Simulation summary

When gaseous ZnCl(OCH2CF3) (name: chloro(2,2,2-trifluoroethoxo)zinc) is calculated with ωB97X-D3(BJ), the zero-point energy is 1.327 eV.
When ZrCl4 adsorbed on fluorinated bixbyite Y2O3(111), with 3.1 bridging F per nm² (coverage 0.52 per nm², intact) is calculated with r2SCAN+rVV10 (remark: not checked against measurements; partly dissociated, with a bond stretched by over 18%; at best metastable, as a reacted form is lower in r2SCAN+rVV10), the electronic adsorption energy ΔE_ads, exothermic negative is -3.25 eV.
When a Ga atom (neighbours O at 1.76, 1.86, 1.90 and 2.13 Å; nearest metal Zn at 2.76 Å; 2.57 Å from the defect) at an O vacancy (charge +2; the missing O was bonded to 1 In and 2 Ga; nearest metals In at 2.1 Å, Ga at 2.6 Å, Ga at 2.6 Å, In at 3.3 Å and Zn at 3.4 Å) in a-InGaZnO4 at a low density of 5.53 g/cm³ is calculated with r2SCAN (remark: not checked against measurements; a learned potential made the glass; without the cell's charged background, about 0.2 eV higher per unit of positive charge; with the core hole its sign may differ), the initial-state chemical shift of the Ga 1s binding energy from its mean in the defect-free film is 0.98 eV and the initial-state contribution to the Ga 1s binding energy shift, referenced to the same atom with no defect present is 0.88 eV.
We ran LAK on r2SCAN geometries on a Zn atom (bonded to 4 O; 3.94 Å from the defect) at interstitial H (charge +1; as a hydroxyl; nearest metals Zn at 2.4 Å, Zn at 2.5 Å, Zn at 2.5 Å, Zn at 2.6 Å and Ga at 2.8 Å) in amorphous multicomponent oxide with In, Ga and Zn cations in a mole ratio of 1:3:6 (remark: such values missed their lab check; a learned potential made the glass) and found that its ⁶⁷Zn quadrupolar coupling constant C_Q is 15.1 MHz.